* triclinic Pb₂Sn₂SeTe₃ (P1, #1), neutral Se on the Te site (site 1 of 3), cell size N_atoms = 32: Hartree-Fock calculated widest DOS gap near the Fermi level EF 4.566 eV, calculated electronic gap between occupied and empty levels 4.566 eV
* hexagonal LaNi₄Cu (P6̄m2, #187), neutral missing Cu atom, 36-atom supercell, elemental reference states: DFT (r2SCAN) E_form 0.73 eV
* PdPt5AlIn (Immm): SevenNet-0 (machine-learned potential) heat of formation -0.54 eV atom⁻¹
* Sc8Mg3ZnGa4 (Pm-3m): DFT (PBEsol) density of states within about 0.4 eV of the Fermi energy 0.680 states/eV per atom, E_mix (ref. Sc₂ZnGa and Sc₂MgGa, both Fm3̄m) -1.355 meV per atom
* monoclinic Zn₃SeTe₂ (Cc, #9), (010) surface, 12.6 Å thick film: hybrid DFT (HSE06) average nearest-neighbor distance 2.506 Å, film thickness t from the outermost nuclear positions 11.04 Å, smallest interatomic separation 2.406 Å
* LuAgSn, (101̄0)-oriented film, ~8 Å thick, outermost Ag replaced by Au: BEEF-vdW calculated band gap Eg 0.00 eV
* BC8 elemental silicon, neutral Si vacancy, 32-atom supercell, elemental reference states: GFN1-xTB (tight binding) E_form 1.34 eV [observed: Si (Fd-3m): vacancy formation energy = 3.6 eV (EPR)]
* tetragonal Hf₂IrAl₈ (P4/mmm, #123): r²SCAN+D3(BJ)-ATM atomic volume 16.6 Å³/atom
* tetragonal Cr₃Al₄ (I4/mmm, #139), (100) surface, 6.0 Å thick film: DFT (PBEsol) (remark: doubtful: the cells may be in different spin or electronic states, so their differences needn't come from the stated change) density of states within about 0.2 eV of the Fermi energy 0.597 states/eV per atom, spin polarisation near the Fermi level -1.83 %
* SrAu2In (P63/mmc), (10-10) surface, 8.3 Å film: hybrid DFT (HSE06) (remark: doubtful: it includes the strain energy of another functional's geometry) E_surf 0.84 J/m^2
* YMn2Ga4 (I4/mmm): hybrid DFT (HSE06) density of states within about 0.2 eV of the Fermi energy 0.381 states/eV per atom, spin polarisation near the Fermi level -5.61 %, largest local magnetic moment (spin contribution) 3.968 μB
* tetragonal Zn₂GeSiAs₄ (I4̄, #82): MACE-MPA-0+D3(BJ) (machine-learned potential) atomic volume 22.0 Å³/atom
* SrCa7 (Fm-3m), K substituting for Sr, 1 in 4: DFT (PBEsol) substitution energy E_sub 0.61 eV
* tetragonal WMo₂O₆ (P4₂/mnm, #136): hybrid DFT (HSE06) (remark: doubtful: it includes the strain energy of another functional's geometry) heat of formation -1.80 eV atom⁻¹
* rhombohedral K₂BaMo₂O₈ (R3̄m, #166): hybrid DFT (HSE06) calculated widest DOS gap near the Fermi level EF 5.909 eV, calculated electronic gap between occupied and empty levels 5.909 eV
* orthorhombic MgCd₂S₃ (Cmc2₁, #36), (010) surface, 7.1 Å thick film: HSE12s ionisation energy 6.86 eV
* orthorhombic RbLiZnTeS (C222₁, #20): hybrid DFT (HSE06) ρ 3.951 g/cc, average nearest-neighbor distance 2.713 Å, unit cell dimension a 6.063 Å, lattice parameter b 14.74 Å, lattice constant c 5.971 Å, mean bond length at the Te site for 4-fold coordination 2.736 Å
* SrO3 (Aea2), (010) surface, 12.9 Å film: EV93 ionisation energy 3.83 eV
* cubic Cr₄SnSe₈ (F4̄3m, #216), neutral Sn on the Se site (3-fold site), 26-atom supercell, elemental reference states: DFT (r2SCAN) E_form 2.80 eV
* tetragonal LaMnSiN (P4/nmm, #129), Zn dopant on a Mn site, substituted fraction x = 1/8: DFT (PBEsol) density of states within about 0.4 eV of the Fermi energy 0.455 states/eV per atom, spin polarisation near the Fermi level 16.37 %, net μ_spin per cell 8.286 μB, largest local magnetic moment (spin contribution) 1.416 μB
* ScInCrF6 (C2), (100) surface, 8.7 Å film: hybrid DFT (HSE06) magnetic moment per atom 0.44 μB/atom
* trigonal Mg₆Pt₂Ag (P3̄m1, #164), (101̄0) surface, 4.0 Å thick film: HSE12 (remark: doubtful: it includes the strain energy of another functional's geometry) E_surf 0.91 J/m^2
* MoPd3 (I4/mmm), (100) surface, 5.7 Å film: DFT (r2SCAN) average nearest-neighbor distance 2.672 Å, film thickness t from the outermost nuclear positions 3.875 Å, smallest interatomic separation 2.638 Å
* orthorhombic Nb₂WTiO₈ (Cmmm, #65), (010) surface, 10.3 Å thick film: N12 (remark: doubtful: it includes the strain energy of another functional's geometry) E_surf 0.82 J/m^2